LDA (Quantum ESPRESSO, on a learned potential's structure, mesh ang: 32) gives the Cu Σ19(331) GB with S substituting for Cu at the compressed site a ΔE_seg per defect of -0.511 eV and a grain boundary energy of 0.415 J m⁻².
PET-MAD (a learned potential) gives a Σ19(116) grain boundary in Cu with C in hole 1 and C in hole 2 and its roomy atom taken out a ΔE_seg per defect of -0.276 eV, a grain boundary energy of 0.931 J m⁻² and an excess volume of 0.580 Å.
PET-MAD (a learned potential, grain ang: 18, relaxed ang: 12) gives Mo Σ5(310) GB + S_i (site 1) + S_i (site 3) a ΔE_seg per defect of -2.12 eV, a grain boundary energy of -2.69 J m⁻² and an excess volume of 1.78 Å.
PET-MAD (a learned potential) gives a (10-11) grain boundary in Ru with interstitial S at site 2 and substitutional S at the loose site (2-fold supercell) a ΔE_seg per defect of -0.342 eV, a grain boundary energy of -0.0170 J m⁻² and an excess volume of 1.18 Å.
PET-MAD (a learned potential) gives a (10-11) ruthenium grain boundary with carbon in interstice 1 and the host atom removed from the spacious site a ΔE_seg per defect of -0.345 eV and an excess volume of 1.04 Å.